{"formula": "orthorhombic SrCaBi3", "sg": "Pnna", "xc": "r²SCAN+rVV10", "states at Fermi level with spin-orbit coupling [per eV per atom]": 0.28}
{"formula": "tetragonal CaYIr4Ge4", "sg": "P4/mmm", "xc": "r²SCAN", "states at Fermi level with spin-orbit coupling [per eV per atom]": 0.32}
{"formula": "monoclinic Ir3Zn", "sg": "C2/m", "xc": "r²SCAN", "states at Fermi level with spin-orbit coupling [per eV per atom]": 0.72, "cohesive energy with spin-orbit coupling [eV/atom]": 5.25}
{"formula": "cubic CaPt4In", "sg": "F-43m", "xc": "r²SCAN", "states at Fermi level with spin-orbit coupling [per eV per atom]": 0.39}
{"formula": "trigonal La2IrPt", "sg": "P-3m1", "xc": "r²SCAN", "states at Fermi level with spin-orbit coupling [per eV per atom]": 0.73, "cohesive energy with spin-orbit coupling [eV/atom]": 5.82}
{"formula": "SrPd2Bi3", "sg": "C2/m", "xc": "r²SCAN+rVV10", "states at Fermi level with spin-orbit coupling [per eV per atom]": 0.48}
{"formula": "orthorhombic Zr2Pt3Ga5", "sg": "Cmc2_1", "xc": "r²SCAN", "states at Fermi level with spin-orbit coupling [per eV per atom]": 0.38}
{"formula": "VPt3Zn2", "sg": "P4/mmm", "xc": "r²SCAN", "states at Fermi level with spin-orbit coupling [per eV per atom]": 0.37, "cohesive energy with spin-orbit coupling [eV/atom]": 4.45}
{"formula": "rhombohedral Sc4Pt3Au", "sg": "R-3m", "xc": "r²SCAN", "states at Fermi level with spin-orbit coupling [per eV per atom]": 0.42}
{"formula": "tetragonal HfTi3Zn4", "sg": "P4/mmm", "xc": "r²SCAN", "states at Fermi level with spin-orbit coupling [per eV per atom]": 0.22, "cohesive energy with spin-orbit coupling [eV/atom]": 3.46}
{"formula": "orthorhombic TaNi3Pd2", "sg": "Cmmm", "xc": "r²SCAN", "states at Fermi level with spin-orbit coupling [per eV per atom]": 0.52}
{"formula": "orthorhombic SrYAuSi3", "sg": "Fmmm", "xc": "r²SCAN", "states at Fermi level with spin-orbit coupling [per eV per atom]": 0.37}
{"formula": "rhombohedral Y3HfNi8", "sg": "R3m", "xc": "r²SCAN", "states at Fermi level with spin-orbit coupling [per eV per atom]": 0.57, "cohesive energy with spin-orbit coupling [eV/atom]": 4.93}
{"formula": "tetragonal TaMnRh6", "sg": "P4/mmm", "xc": "r²SCAN", "states at Fermi level with spin-orbit coupling [per eV per atom]": 0.80, "cohesive energy with spin-orbit coupling [eV/atom]": 5.71}
{"formula": "trigonal ScZr3C2Te2", "sg": "P3m1", "xc": "r²SCAN", "states at Fermi level with spin-orbit coupling [per eV per atom]": 0.34}
{"formula": "cubic Hf5Re24", "sg": "I-43m", "xc": "r²SCAN", "states at Fermi level with spin-orbit coupling [per eV per atom]": 0.73}